When a shorted capacitor of polar (Pca21) Hf0.5Zr0.5O2 (001) between Ta-ended TaN(111) electrodes (8 cation planes thick, ordered alloy, rock-salt TaN strained to fit the film, abrupt single-domain model, polarization counted from cubic fluorite, with 1/2 F added for each outermost cation at its top interface, polarized away from the top interface, planes counted from the interface that the polarization points away from) is calculated with r2SCAN+rVV10 (remark: not checked against measurements; an electrode reconstructed), the cation–anion polar displacement along the film normal in cation plane 2 is 0.28 Å, the cation–anion polar displacement along the film normal in cation plane 3 is 0.30 Å, the cation–anion polar displacement along the film normal in cation plane 4 is 0.31 Å, the cation–anion polar displacement along the film normal in cation plane 5 is 0.31 Å, the cation–anion polar displacement along the film normal in cation plane 6 is 0.31 Å and the cation–anion polar displacement along the film normal in cation plane 7 is 0.31 Å.
We ran r2SCAN+rVV10 on polar o-Hf0.5Zr0.5O2(001) (space group Pca2_1) between HfN(001) electrodes in short circuit (film 8 cation planes thick, ordered alloy, rock-salt HfN strained in-plane to the film, abrupt one-domain model, polarization measured against cubic fluorite, counting planes from the interface the polarization points away from) (remark: not checked against measurements; the film became distorted at an interface) and found that its cation–anion polar displacement along the film normal in cation plane 2 is 0.32 Å, its cation–anion polar displacement along the film normal in cation plane 3 is 0.23 Å, its cation–anion polar displacement along the film normal in cation plane 4 is 0.25 Å, its cation–anion polar displacement along the film normal in cation plane 5 is 0.25 Å, its cation–anion polar displacement along the film normal in cation plane 6 is 0.24 Å and its cation–anion polar displacement along the film normal in cation plane 7 is 0.24 Å.